First-principles data

Task: estimate the ωB97M-V//PBE0-D3(BJ) result for gaseous RhCl3 (10 Pa in 100 Pa of N2) (remark: not checked against measurements; a ground state's spin is unsure).
Answer: log10 of the thermodynamic equilibrium fraction of formula units found as monomers at T = 100 °C -6.7, log10 of the thermodynamic equilibrium fraction of formula units found as monomers at T = 200 °C -3.8, log10 of the thermodynamic equilibrium fraction of formula units found as monomers at T = 300 °C -2.0 and log10 of the thermodynamic equilibrium fraction of formula units found as monomers at T = 400 °C -0.8